Calculated properties

HSE06 ΔSCF on r2SCAN geometries gives a Ga atom (with a share of the trapped electrons; neighbours O at 1.84, 1.96 and 2.04 Å; nearest metal In at 2.66 Å; 1.62 Å from the defect) at an O vacancy with one H 3.4 Å away (charge -1; as H on metal; the missing O was bonded to 3 In and 1 Zn; the metals nearest to the vacant site are Ga at 1.6 Å, In at 1.7 Å, In at 2.4 Å, Zn at 3.0 Å and In at 3.6 Å) in amorphous In-Ga-Zn-O (In:Ga:Zn = 2:1:1) (remark: not checked against measurements; a learned potential made the glass; metals trap two of the electrons, and in HSE06 such forms are almost never as stable as charge +1; without the cell's charged background, about 0.2 eV higher per unit of positive charge) a XPS chemical shift ΔEb of the Ga 2p level relative to its mean in the defect-free film of -0.33 eV.
PBE0-D3(BJ) on r2SCAN+rVV10 geometries gives the reaction In-O + H2S → In-SH + H-O of one molecule with one In-O bond in amorphous InGaZnO4 (at one 2.07 Å bond picked for a low transition state and for a low product, with the attacked In bonded to 5 O, and the leaving O to 1 Zn, 2 Ga and 1 In at angles of 93°, 117° and 129° to the bond) (remark: the same calculation in r2SCAN+rVV10 missed its lab check on reaction energies; a learned potential made the glass; other bonds change too; the search is unsure in glasses with a metal; the molecule splits at another bond first; the attacked bond doesn't fully break) an energy change on reaction, starting from the free gas and the gas-free glass (negative when favoured) of -0.60 eV.